First-principles data

harmonic transition-state theory on rev-vdW-DF2 gives adsorbed CH3OH splitting into adsorbed CH3 and OH on Ru(10-15) predosed with 1.8 PhEt per nm² (1.69 nm² cell, PhEt: ethylbenzene) (remark: this method missed its lab check on clean surfaces' barriers; only an estimate, as no saddle converged) a log10 of the rate constant of the forward reaction in s⁻¹ at 200 °C of -2.1, a log10 of the rate constant of the forward reaction in s⁻¹ at 300 °C of 0.6, a log10 of the rate constant of the forward reaction in s⁻¹ at 400 °C of 2.5, a log10(k_rev/s⁻¹) at 300 °C, per site at unit coverages of -11.8 and a log10 of the reactive sticking coefficient at 300 °C, neglecting site blocking by the layer of -10.1.
harmonic transition-state theory on r²SCAN+rVV10//rev-vdW-DF2 gives CH3CH2I(ads) → CH2CH2I(ads) + H(ads) on Ir(111) at a CO precoverage of 7.8 nm⁻² (surface cell area 1.03 nm²) (remark: the same calculation in rev-vdW-DF2 missed its lab check on clean surfaces' barriers; the layer rearranges into a higher form than its reference, and a lower one may exist; the barrier may be too high, as the path starts above the reactants' lowest state) a log10 of the rate constant of the forward reaction in s⁻¹ at 200 °C of -3.7, a log10 of the rate constant of the forward reaction in s⁻¹ at 300 °C of -1.1, a log10 of the rate constant of the forward reaction in s⁻¹ at 400 °C of 0.8 and a log10(k_rev/s⁻¹) at 300 °C, per site at unit coverages of 3.4.
harmonic transition-state theory on r²SCAN+rVV10//rev-vdW-DF2 gives the reaction chd* → cyclo[CH2CHCHCHCHCH]* + H* on Mo(110) precovered with 2.3 (EtCp) per nm² (1.75 nm² cell, chd: 1,3-cyclohexadiene) (remark: the same calculation in rev-vdW-DF2 missed its lab check on clean surfaces' barriers; may be too fast, as any rise to the separated fragments isn't counted) a log10 of the rate constant of the forward reaction in s⁻¹ at 200 °C of 11.8, a log10 of the rate constant of the forward reaction in s⁻¹ at 300 °C of 12.1 and a log10 of the rate constant of the forward reaction in s⁻¹ at 400 °C of 12.3.
harmonic transition-state theory on optB88-vdW//rev-vdW-DF2 predicts that Al(acac)(CH3)* = Al(CH3)* + acac* over Pt(111) (acac: acetylacetonate) (remark: the same calculation in rev-vdW-DF2 missed its lab check on barriers; DFT didn't follow the whole path) has a log10 of the rate constant of the forward reaction in s⁻¹ at 200 °C of -2.0, a log10 of the rate constant of the forward reaction in s⁻¹ at 300 °C of 0.7, a log10 of the rate constant of the forward reaction in s⁻¹ at 400 °C of 2.7 and a log10(k_rev/s⁻¹) at 300 °C, per site at unit coverages of 12.3.